Task: estimate the PBEsol on r2SCAN geometries result for Pt solute in tantalum nitride (TaN) [P$\bar{6}$2m] (rich limits from the elemental reference phases or the onset of spontaneous vacancy formation, neglecting secondary compound phases) (remark: the same calculation in r2SCAN missed its lab check; may not be converged with the cell's size; this route is in doubt).
Answer: equilibrium E$_a$ for Ta-vacancy-assisted diffusion from the ground-state site, Ta-rich 6.63 eV and equilibrium activation energy Q for diffusion via Ta vacancies in the N-rich limit, measured from its lowest-energy site 3.94 eV

Task: estimate the PBEsol on r2SCAN geometries result for Rh solute in tantalum nitride (Ta$_2$N) [P$\bar{3}$1m] (rich limits from the elemental reference phases or the onset of spontaneous vacancy formation, neglecting secondary compound phases) (remark: the same calculation in r2SCAN missed its lab check).
Answer: equilibrium E$_a$ for Ta-vacancy-assisted diffusion from the ground-state site, Ta-rich 5.67 eV and equilibrium activation energy Q for diffusion via Ta vacancies in the N-rich limit, measured from its lowest-energy site 4.08 eV